r2SCAN+rVV10 shifted to the HSE06 gap run on C₉H₁₂N₂O₃ (P1̄, triclinic) finished: static index of refraction (electronic only) = 1.71, optical permittivity ε_opt = 2.93, 589 nm refractive index = 1.75, Δn(λ → ∞) = 0.243, 589 nm birefringence = 0.290, Vd = 25